Calculated properties

Crystal & Space group & System & Functional & Remark & Result \\
\hline
clean MgO(100) slab & - & surface Mg atom (bonded to 5 O, and to Cl of the adsorbate; 0.1 Å above the adsorbate-free surface's top heavy atom) beside intact adsorbed AlMe2Cl, surface coverage 0.71 nm⁻² & r²SCAN ΔSCF on r²SCAN+rVV10 geometries & its lab check passed, but had no case like this; its calibration, in a metal, may not carry over & Mg 2p3/2 BE (vs. E$_{vac}$ of the adsorbate-free surface, one-point calibration to experiment) 53.78 eV \\
a-SiOCN containing 11 at.% H (Si$_{40}$O$_{40}$N$_{18}$C$_{10}$H$_{14}$ cell) & - & one CO molecule, at one cell's bottleneck, in a ring of 11 Si, 1 C, 3 N and 7 O atoms, centred 2.24 Å from the nearest atom of the undisturbed glass, closest contact C to H 2.34 Å & r²SCAN+rVV10 & not checked against measurements; the glass is a bond-switching model; for the intact gas, which may also react with the glass & permeation barrier (highest point on the lowest-barrier path through the glass, relative to the free gas) 0.10 eV; migration barrier from the lowest-energy site to the highest saddle point on the most favorable path through the glass 0.46 eV; ΔZPE (permeation barrier) 0.04 eV \\
amorphous In-Zn oxide (In:Zn = 5:1) & - & Zn atom (bonded to 4 O; 2.02 Å from the defect) at an O vacancy (charge +2; the missing O was bonded to 2 In and 1 Zn; nearest metals In at 1.9 Å, Zn at 2.0 Å, In at 2.2 Å, In at 3.0 Å and In at 3.2 Å) & r2SCAN meta-GGA & not checked against measurements; a learned potential made the glass; the structure isn't a minimum in HSE06; without the cell's charged background, about 0.2 eV higher per unit of positive charge; with the core hole its sign may differ & Zn 1s BE shift (initial state only) vs. mean Zn BE of the defect-free film 0.04 eV; Zn 1s binding energy shift in the initial-state approximation, relative to the same atom without the defect 0.37 eV \\
splitting of surface-bound CH$_3$CHCH$_2$ into surface-bound CH$_2$CHCH$_2$ and H on the Co/Si-terminated (100) face of CoSi already carrying 15.4 adsorbed silicon atoms per square nanometer & - & simulation cell of 1.17 nm² in the surface plane & RPBE//rev-vdW-DF2 & not checked against measurements; the surface itself rearranges; the layer rearranges into a higher form than its reference, and a lower one may exist & reaction energy E$_{rxn}$, non-interacting separate adsorbates 0.19 eV \\
Na$_2$HgPb & Cmcm & r2SCAN-relaxed structure, c < b < a & PBEsol + Boltzmann transport with a constant mean free path & the same calculation in r2SCAN missed its lab check; so anisotropic that a polycrystal's value can lie far from the mean & single-band carrier concentration at 295 K from the absolute value of the mean R$_H$ 0.207 ×10²² cm⁻³; Hall mobility at 295 K normalized to a 1 nm mean free path 7.44 cm²/(V s) \\
B-doped wurtzite GaN with B on 6.25% of cation sites & - & σ = 0, Ga$_{45}$B$_3$N$_{48}$ SQS (one configuration), homogeneous P reversal, wurtzite → h-BN-like → inverted wurtzite & DFT (PBEsol) & the same calculation in r2SCAN+rVV10 missed its lab check; real films switch at far lower fields & ideal coercive field from the steepest point of the switching energy profile, forward 37.0 MV/cm; ideal coercive field from the steepest point of the switching energy profile, backward 37.1 MV/cm \\
monoclinic HfO2 & P21/c & interstitial F next to interstitial H, net spin 1 μB at charge -1 and 0 μB at charge -2, in a metastable form at charge -2 & DD-r²SCAN & one charge is never the lowest (negative U); the pair isn't bound at some charges; the host also self-traps holes; such values missed their lab check & vertical optical emission energy, defect to valence band, charge -2 before capture 5.55 eV \\
substitutional Co at a site 2.1 Å below the Ru(0001) surface & - & - & rev-vdW-DF2 & its moment differs between functionals, so its structure may too & change in the slab's magnetic moment 0.9 μB \\
loss of H⁺ and H$_2$O from [Ni(C$_2$H$_7$O$_7$P$_2$)(H$_2$O)$_5$]⁺ to give [Ni(C$_2$H$_6$O$_7$P$_2$)(H$_2$O)$_4$] in water & - & ligand, in any protonation state: 1-hydroxyethane-1,1-diphosphonate & ωB97M-V/SMD//B3LYP-D4 with no outer waters and a literature proton hydration energy & this method missed its lab check; the method's mean absolute error on like measurements is 4.1 log units & pK_a at 25 °C -6.4; standard-state reaction Gibbs free energy (25 °C) -36.6 kJ mol⁻¹ \\
pseudomorphic Re on V(110) & - & - & r²SCAN+rVV10 & this method missed its lab check on wetting; the slab's magnetism may be an artefact & layer 2 addition energy per atom, relative to the equilibrium bulk metal 0.50 eV; layer 3 addition energy per atom, relative to the equilibrium bulk metal 0.28 eV; subsurface burial energy of the first monolayer, per atom (negative if burial is favored) -0.19 eV \\
alpha-quartz SiO2 & P3221 & Y on Si's site, net spin 2 μB at charge +1 and 1 μB at charge 0 & HSE06 hybrid DFT & it has rearranged away from the named sites; the same atoms are lower as another defect; the carrier changes its orbital on the way; such barriers missed their lab check, and real ones can be far lower & hole capture barrier from Marcus theory (initial charge state 0) 0.04 eV \\
reaction SiF* + H* → HF* + Si* on Si-terminated tetragonal MoSi$_2$(112) & - & - & RPBE//rev-vdW-DF2 & not checked against measurements; the surface itself rearranges & reaction energy E$_{rxn}$, non-interacting separate adsorbates 1.27 eV \\
adatom on Cu(111) & - & reaction Cu(hfac)2* → Cu(hfac)2(g) at the added Cu atom (originally bonded to 3 Cu), lateral cell area of 1.37 nm² & RPBE//r²SCAN+rVV10 & not checked against measurements; a state may be metastable; crowded by its periodic images & energy change on desorption of the etch product -0.87 eV \\
tetragonal (P42/nmc) ZrO2 with Dy on 12.5% of the cation sites and compensating vacancies on 3.12% of the O sites & - & stress-free, one quasi-random Zr28Dy4O62 cell & r2SCAN meta-GGA & not checked against measurements & shortest lattice parameter of the pseudocubic cell 5.143 Å; pseudocubic lattice parameter b$_{pc}$, with a$_{pc}$ ≤ b$_{pc}$ ≤ c$_{pc}$ 5.144 Å; length of the longest pseudocubic cell edge 5.177 Å \\
addition channel of the gas-phase MoO$_2$F$_2$ + Si$_2$H$_6$ reaction leading to Mo(SiH$_3$O)$_2$F$_2$ & - & - & CCSD(T)//ωB97X-D3(BJ) & not checked against measurements & ΔH$_r$(T = 298 K) -101.2 kJ mol⁻¹ \\
3C-SiC & F-43m & silicon-site nickel, total magnetic moment 2 μB for q = 0 and 3 μB for q = -1 & DD-r²SCAN & - & ε(0/-1) − E$_v$ 1.06 eV; E$_c$ − ε(0/-1) 1.55 eV \\
elementary step cyclo[C(CH$_2$CH$_3$)(SiI)CHCHCHCH]* → cyclo[C(CH$_2$CH$_3$)(Si)CHCHCHCH]* + I* over Si-terminated IrSi(011) (lattice parameters b < a < c) & - & - & harmonic transition-state theory on optB88-vdW//rev-vdW-DF2 & the same calculation in rev-vdW-DF2 missed its lab check on barriers; the saddle has no imaginary mode on a rigid slab & log10 of the forward rate coefficient in s⁻¹ at 200 °C 10.8; log10 of the forward rate coefficient in s⁻¹ at 300 °C 11.1; log10 of the forward rate coefficient in s⁻¹ at 400 °C 11.3; common logarithm of the rate constant of the back reaction in s⁻¹ per site, at 300 °C and unit coverages 11.3 \\
otherwise clean Si(111)-2×2 with adatoms & - & reaction Cl* + H* → HCl(g) (recombinative desorption) at an adatom and the nearest rest atom (Si-Cl and Si-H), 1.54 nm² slab cell & HSE06-D3(BJ)//r²SCAN+rVV10 & r2SCAN+rVV10 missed its lab check on barriers; no saddle was found & activation barrier 2.73 eV \\
amorphous SiBCN with 8% H (modelled as Si28B24N54C8H10) & - & one Kr atom, at one cell's bottleneck, in a ring of 5 Si, 4 B, 1 C and 8 N atoms, centred 1.68 Å from the nearest atom of the undisturbed glass, closest contact Kr to H 1.94 Å, at the transition state & r²SCAN+rVV10 & the glass is a bond-switching model & highest harmonic normal-mode frequency of the gas species with the glass network fixed 190 cm^-1; harmonic vibrational frequency of the guest's 2nd highest mode with the glass atoms frozen 90 cm^-1 \\
TiSi$_2$ & Fddd & silver impurity atoms dissolved, chemical-potential range limited by precipitation of the pure elements or by vacancies forming spontaneously, without other compounds as competing phases & r2SCAN meta-GGA & this method missed its lab check; this route is in doubt & Q (V_Ti mechanism, equilibrium, Ti-rich, from the most stable site) 10.05 eV; equilibrium E$_a$ for Ti-vacancy-assisted diffusion from the ground-state site, Si-rich 6.35 eV \\
amorphous Al$_2$O$_3$ with 7.2 OH/nm² & - & band of the bend of OH bonded to three Al (the higher in wavenumber of 2 such; one mode per cell), lateral cell size 1.1 nm² & DFT (PBEsol) & such values missed their lab check in r2SCAN+rVV10; one small patch, and a learned potential made the glass & harmonic frequency 1389 cm^-1 \\
isolated slab with 6 metal-atom layers built from bulk ferroelectric Pca21 HfO$_2$ in the (001) orientation & - & polar axis [001], 1×2 slab with 2 OH⁻ added to the positively poled face and 2 H⁺ to the negatively poled face, 2 Hf replaced by La and 1 O removed per 52 Å² cell, La in the outermost cation layer of the negatively poled face & r²SCAN on r²SCAN+rVV10 geometries & not checked against measurements; includes a lasting rearrangement of the host; sensitive to the arrangement of H & change in E$_{vac}$(positive polar face) − E$_{vac}$(negative polar face) due to doping 0.43 eV \\
gas-phase reaction Ti(nBu)Cl3 → TiHCl3 + C4H8 & - & C4H8: 1-butene & transition-state theory on r²SCAN-D4//PBE0-D3(BJ) & not checked against measurements; the saddle lies below the separated products & lg(k∞/s⁻¹) at T = 200 °C -1.7; lg(k∞/s⁻¹) at T = 300 °C 0.9; lg(k∞/s⁻¹) at T = 400 °C 2.7 \\
amorphous InGaZnO$_4$ & - & O atom (of a hydroxyl; neighbours Zn at 1.91 Å (which has 3 O), In at 2.11 Å (6 O), Zn at 2.40 Å (5 O); H at 0.998 Å; 1.0 Å from the defect) at interstitial H (charge -1; as a hydroxyl; nearest metals Zn at 2.2 Å, Zn at 2.4 Å, In at 2.8 Å, Ga at 2.9 Å and Zn at 3.1 Å) & r2SCAN meta-GGA & such values missed their lab check; a learned potential made the glass; metals trap two of the electrons, and in HSE06 such forms are almost never as stable as charge +1; includes a lasting rearrangement of the glass; the sign means little, as η is near 1 & ¹⁷O quadrupolar coupling constant C_Q -4.85 MHz; EFG asymmetry parameter η 0.95 \\
ZnSe & F-43m & 60° perfect dislocation, Burgers vector 1/2⟨110⟩, line along ⟨110⟩, glide plane (111), core structure: glide set, with a 5/7 ring and a single period, dipole array with cores 20 Å apart & dielectric-dependent r²SCAN hybrid on r²SCAN geometries & not checked against measurements & total dislocation energy per unit length, core plus elastic, averaged over the Se and Zn cores 0.958 eV/Å \\
gas-phase reaction Si(OCH3)3(CH2CH2CH3) + SiH3OH → Si(OCH3)2(OSiH3)(CH2CH2CH3) + CH3OH & - & second reactant: a molecular model of a lone silanol, in its smallest model; surface modeled: silica & r²SCAN-D4//ωB97X-D3(BJ) & not checked against measurements & ΔH$_r$(T = 298 K) -21.2 kJ mol⁻¹ \\
HCHO(ads) on Mo$_3$Si(110) with Si termination & - & - & detailed balance with unit sticking on RPBE//rev-vdW-DF2 & the same calculation in rev-vdW-DF2 missed its lab check on binding energies & log10 of the desorption rate constant in s⁻¹ at 200 °C 10.9; log10 of the desorption rate constant in s⁻¹ at 300 °C 11.9; log10 of the desorption rate constant in s⁻¹ at 400 °C 12.6 \\
ionizing electron–WF$_3$(OH) collision producing WF$_3$ + OH⁺ + 2e in the gas phase & - & - & B2GP-PLYP-D3(BJ)//ωB97X-D3(BJ) & not checked against measurements; a ground state's spin is unsure & thermodynamic threshold (T = 0 K) 17.58 eV \\
gaseous Ru(CO)4(SMe2) & - & name: tetracarbonyl(dimethyl sulfide)ruthenium & binary-encounter-Bethe (BEB) theory on Hartree-Fock orbitals with an ωB97M-V threshold & not checked against measurements; Hartree-Fock's electronic state may differ from DFT's & 8 eV total electron ionisation (EI) cross-section 0.0645 Å²; 10 eV total electron ionisation (EI) cross-section 0.626 Å²; 12 eV total electron ionisation (EI) cross-section 1.43 Å²; 15 eV total electron ionisation (EI) cross-section 3.01 Å²; 20 eV total electron ionisation (EI) cross-section 6.83 Å²; 30 eV total electron ionisation (EI) cross-section 14.3 Å² \\
O-terminated TiN(111) with 1 ML O on the sites of the next N layer and H on 1/3 of the O atoms & - & reaction O-H* + Mo(NMe2)4 → O-Mo(NMe2)3* + HNMe2 (Mo(NMe2)4 = tetrakis(dimethylamido)molybdenum), 10 Pa gas pressure, 0.93 nm² cell & transition-state theory on optB88-vdW//r²SCAN+rVV10 & r2SCAN+rVV10 missed its lab check on sticking probabilities; a lower, reacted state exists; from a constrained structure, not a true saddle; with estimated vibrations & common logarithm of the net per-site reaction rate in s⁻¹ at 150 °C, competition from other reactions ignored 4.2; common logarithm of the net per-site reaction rate in s⁻¹ at 250 °C, competition from other reactions ignored 4.1; common logarithm of the net per-site reaction rate in s⁻¹ at 350 °C, competition from other reactions ignored 4.1; common logarithm of the net per-site reaction rate in s⁻¹ at 450 °C, competition from other reactions ignored 3.6 \\
the first transition state in the aqueous cleavage of the Ge-O bond of Ge(OGeH3)(OH)2-OGeH3 (a cluster model of GeO2) by HF & - & 3 further explicit waters, etchant at 1 mol/L, associative path; at this point: Ge-F forms and 2 H transfers & ωB97M-V/SMD//B3LYP-D4 & - & Ge(central)–O(leaving) Wiberg index 0.74; IAO partial charge of the central Ge 1.73 e; partial charge on the leaving oxygen from intrinsic atomic orbital analysis -0.91 e; WBI(Ge–F, forming) 0.18 \\
aqueous conversion of [YF4(OH)(H2O)2]²⁻ (pentagonal bipyramidal, singlet) to [YF4(OH)]²⁻ (trigonal bipyramidal, singlet) & - & H₂O(l) used to balance the equation & LC-ωPBE-D3(BJ)/SMD//B3LYP-D4 with no outer waters & not checked against measurements & standard Gibbs free energy change at 25 °C -24.2 kJ mol⁻¹ \\